Within RPBE, the (010) surface of PdPt2Ag12Au21 [Pmmm] is found to have a surface energy σ of 0.7 J/m².